Simulation summary

At the r²SCAN+rVV10 level, the reaction In-O + H2S → In-SH + H-O of one molecule with one In-O bond in amorphous-phase InGaZnO4 (at a typical 2.19 Å In–O bond (attacked In with CN = 6 to O, leaving O bound to 4 In, angles 108°, 112° and 139° to the bond), final state) (remark: a learned potential made the glass; other bonds change too; the attacked bond doesn't fully break) shows a separation between the In under attack and the departing O of 2.49 Å, a d(In–S) between the attacked atom and the S from the molecule of 2.61 Å, a distance between the attacking molecule's sulfur and the transferring hydrogen of 1.97 Å and a distance between the leaving O and the transferred H of 0.99 Å.